When substitutional B complexed with substitutional Zn (BSi–ZnSi) in c-Si (charge 0, spin 1/2, about Cs symmetry, nucleus: Si with 4 Si at 2.35 to 2.36 Å, 3.79 Å from the atom with the most spin, mean of 2 alike) is calculated with r²SCAN on HSE06 geometries (remark: the ground state is unsure; probably depends on the cell's size; the isotropic part lacks core polarization), the ²⁹Si Fermi contact term is -6.65 MHz and the ²⁹Si anisotropic hyperfine parameter b (with A∥ = a + 2b) is -2.50 MHz.